Ni (#225), Br bound to a monovacancy, ferromagnetic, equilibrium vacancy concentration, HBr and H2 at 1 bar each, assuming no compound formation | PBEsol on rescaled RPBE geometries (remark: not checked against measurements) | common logarithm of the equilibrium Br-to-host atom ratio in solid solution at 100 °C -40.6 | common logarithm of the equilibrium Br-to-host atom ratio in solid solution at 400 °C -24.3 | common logarithm of the equilibrium Br-to-host atom ratio in solid solution at 800 °C -16.7
Al1 Co1 (#221), interstitial Br, at 1 bar Br2, assuming no compound formation | r²SCAN+rVV10 on rescaled r²SCAN geometries (remark: not checked against measurements; run without spin, though r2SCAN would give the crystal moments; the small cell strains the interstitial, raising its energy) | common logarithm of the equilibrium Br-to-host atom ratio in solid solution at 100 °C -145.5 | common logarithm of the equilibrium Br-to-host atom ratio in solid solution at 400 °C -82.7 | common logarithm of the equilibrium Br-to-host atom ratio in solid solution at 800 °C -53.5
Hf1 N1 (#225), interstitial Br, Br kicks out one N and occupies its site, HBr and H2 partial pressures of 1 bar each, neglecting compound formation | RPBE on rescaled r²SCAN geometries (remark: not checked against measurements; the small cell strains the interstitial, raising its energy) | common logarithm of the equilibrium Br-to-host atom ratio in solid solution at 100 °C -146.1 | common logarithm of the equilibrium Br-to-host atom ratio in solid solution at 400 °C -83.2 | common logarithm of the equilibrium Br-to-host atom ratio in solid solution at 800 °C -54.0